Computed values

bare W(110) slab, surface W atom (bonded to H and 10 W, and to C of the adsorbate; level with the adsorbate-free surface's top heavy atom) beside intact adsorbed acetylacetone (enol), coverage 0.88 × 10¹⁴ cm⁻² by PBEsol ΔSCF on r2SCAN+rVV10 geometries (remark: its lab check passed, but had no case like this) → core-level W 4f7/2 binding energy (from the Fermi level, calibrated to one measured line) 31.30 eV, core-level W 4f7/2 binding-energy shift (relative to the substrate's own line) -0.10 eV